Computed values

mBEEF gives a slab cut parallel to the (110) plane of Au8Ag intermetallic (~12 Å slab cut parallel to {100} of the cubic parent structure, with Pt occupying the outermost Au sites) a work function of 5.97 eV. r²SCAN+rVV10 gives Si_{Sn}^{0} (site 1 of 2) in ordered Si0.5Ge0.1Sn0.4 (#119) (30-atom host supercell, chemical potentials taken from the elemental phases) (remark: doubtful: it includes the strain energy of another functional's geometry) a formation energy of -0.05 eV.